Calculated properties

Compound & Space group & Method & Magnetic moment per atom [Bohr magnetons per atom] \\
\hline
Cs3Sr2NpO6 & C2/m & r2SCAN meta-GGA & 0.17 \\
Rb2Au2PuSe4 & C2/m & r²SCAN+rVV10 & 0.00 \\
AcMn$_3$Cr$_4$O$_{12}$ & Im-3 & r²SCAN+U & 0.00 \\
Ti3In2Ga & Cmmm & r2SCAN meta-GGA & 0.00 \\
Rb$_2$MnNp$_2$Te$_6$ & C2/m & r²SCAN+rVV10 & 1.00 \\
PbCo(PO$_4$)$_2$ & C2/m & r²SCAN+U & 0.00 \\
Cs$_2$Fe(SO$_4$)$_2$·2H$_2$O & P-1 & r²SCAN+U & 0.00 \\
NaZnMoF$_6$ & P-31c & r²SCAN+U & 0.00 \\
Ba$_6$Mg$_2$In & Fmmm & r2SCAN meta-GGA & 0.02 \\
RbFeUS$_3$ & Cmcm & r2SCAN meta-GGA & 0.17 \\
Sc$_2$Co$_2$Si & Immm & r2SCAN meta-GGA & 0.19 \\
Ce$_4$FeBi$_2$ & I4/mmm & r²SCAN+rVV10 & 0.49 \\
Mn$_2$Ge & P-62m & r2SCAN meta-GGA & 2.09 \\
YAgUS$_4$ & Imma & r²SCAN+rVV10 & 0.29 \\
RaMn2P2 & I4/mmm & r2SCAN meta-GGA & 0.00 \\
Ca6PuO8 & Fm-3m & r²SCAN+U & 0.27 \\